* NaCu4Se4 (P-3m1): PET-OMat-S (machine-learned potential) atomic volume 20 Å^3/atom
* ordered W0.75Mo0.25STe (Cm): rVV10 atomic volume 23 Å^3/atom
* ordered Mg0.5Cd0.25Hg0.25Te (P3m1): r2SCAN atomic volume 35 Å^3/atom
* ordered Sr0.5Ca0.5AgF4 (I422): r2SCAN atomic volume 15 Å^3/atom
* ordered Mg0.4Hg0.6S0.8Se0.2 (I-4m2): PBEsol atomic volume 25 Å^3/atom
* Pb2Li2GdCa (C2/m): r2SCAN atomic volume 25 Å^3/atom
* Zr4IrRh2Co (Pm): SevenNet-l3i5 (machine-learned potential) atomic volume 18 Å^3/atom
* Co4FeCr3 (Fmm2): PBEsol atomic volume 10 Å^3/atom
* ordered Ta0.5Nb0.5WMo2 (P2/m): PBEsol atomic volume 16 Å^3/atom
* La4CoBiSb (Amm2): vdW-DF-cx atomic volume 29 Å^3/atom
* AuScBaS3 (P2_1/m): MACE-MPA-0 (machine-learned potential) atomic volume 24 Å^3/atom
* AuW (Pm-3m): MACE-MPA-0 (machine-learned potential) atomic volume 17 Å^3/atom
* InZnNiPd (F-43m): r2SCAN atomic volume 15 Å^3/atom
* In4PdCa (Cmcm): PET-MAD-S 1.6 (machine-learned potential) atomic volume 24 Å^3/atom
* LiCu6Al (Amm2): r2SCAN atomic volume 12 Å^3/atom
* SrMn2Ge2 (Fmmm): SevenNet-l3i5 (machine-learned potential) (remark: doubtful: it relaxed to a cell whose proportions differ from the given one's by over 8%) atomic volume 19 Å^3/atom
* NpAsS (P4/nmm): PBEsol atomic volume 19 Å^3/atom
* AgLaF4 (P4/mmm): PET-MAD-S 1.6 (machine-learned potential) atomic volume 16 Å^3/atom
* Ir4LaCaP4 (P4/mmm): PET-OMat-S (machine-learned potential) atomic volume 17 Å^3/atom
* ordered LiBSe0.5S1.5 (C2): r2SCAN atomic volume 15 Å^3/atom
* Hf3Pt2Se10 (C2/m): r²SCAN+D3(BJ) atomic volume 24 Å^3/atom
* Mg4Se3S (P-43m): PET-OMat-S (machine-learned potential) atomic volume 26 Å^3/atom
* AcLi2BS4 (I-42m): HSE06 atomic volume 19 Å^3/atom
* Cs3KAg2Sb2 (Pm): optB86b-vdW atomic volume 39 Å^3/atom